ordered Mg<sub>0.25</sub>Hg<sub>0.75</sub>Te (space group P-43m), Te 3d core level, reference: NiTe2, in space group 164 by r2SCAN => binding energy relative to the valence band maximum 572.10 eV, BE shift -0.52 eV, initial-state core-level shift -1.19 eV, screening correction to the initial-state core-level shift 0.67 eV
Cu2CdGeSe2S2 (space group C2), Cu 2p3/2 core level by HSE06 => binding energy relative to the valence band maximum 929.55 eV
cubic B<sub>7</sub>ClCu<sub>3</sub>O<sub>13</sub>, O 1s core level, reference: IrO2, in space group 136 by r2SCAN => binding energy relative to the valence band maximum 530.51 eV, BE shift 0.51 eV, initial-state core-level shift -2.07 eV, screening correction to the initial-state core-level shift 2.57 eV
Ca<sub>6</sub>O<sub>8</sub>Sn (space group Fm-3m), Sn 3d5/2 core level by HSE06 => binding energy relative to the valence band maximum 480.45 eV
K<sub>2</sub>P<sub>3</sub> (space group Fddd), K 2p core level, reference: potassium, in space group 229 by r2SCAN => binding energy relative to the valence band maximum 293.46 eV, BE shift -1.14 eV, initial-state core-level shift -1.85 eV, screening correction to the initial-state core-level shift 0.71 eV
α-AlCaF<sub>5</sub>, Al 2p core level, reference: aluminium, in space group 225 by r2SCAN => binding energy relative to the valence band maximum 71.92 eV, BE shift -0.78 eV, initial-state core-level shift -4.36 eV, screening correction to the initial-state core-level shift 3.58 eV
O<sub>4</sub>VY (space group I4<sub>1</sub>/amd), V 2p3/2 core level by HSE06 => binding energy relative to the valence band maximum 514.00 eV
ordered Ga<sub>0.125</sub>Al<sub>0.875</sub>N (space group Cm), N 1s core level, reference: TiN, in space group 225 by r2SCAN => binding energy relative to the valence band maximum 394.93 eV, BE shift -2.24 eV, initial-state core-level shift -3.77 eV, screening correction to the initial-state core-level shift 1.52 eV
Bi<sub>2</sub>O<sub>6</sub>Te (space group Cmce), Bi 4f7/2 core level by HSE06 => binding energy relative to the valence band maximum 155.23 eV
orthorhombic BaO<sub>3</sub>Si, O 1s core level, reference: IrO2, in space group 136 by r2SCAN => binding energy relative to the valence band maximum 528.66 eV, BE shift -1.34 eV, initial-state core-level shift -3.94 eV, screening correction to the initial-state core-level shift 2.60 eV
Ba<sub>2</sub>O<sub>3</sub>Zn (space group C2/c), Ba 3d5/2 core level by HSE06 => binding energy relative to the valence band maximum 773.58 eV
α-Bi<sub>2</sub>Mg<sub>3</sub>, Bi 4f core level, reference: bismuth, in space group 166 by r2SCAN => binding energy relative to the valence band maximum 156.49 eV, BE shift -0.51 eV, initial-state core-level shift -0.68 eV, screening correction to the initial-state core-level shift 0.17 eV